First-principles data

At the r2SCAN level, the orthorhombic Ru6V5Mg (001) surface [Immm, #71] (12.6 Å film) shows an avg. NN distance r_NN of 2.525 Å, a z_max − z_min of the slab's atomic positions of 10.78 Å and a minimum distance between any two atoms of 2.405 Å.
At the r2SCAN level, the orthorhombic SnAg2Se3 (010) surface [Imm2, #44] (12.6 Å film) shows an avg. NN distance r_NN of 2.546 Å, a z_max − z_min of the slab's atomic positions of 10.78 Å and a minimum distance between any two atoms of 2.490 Å.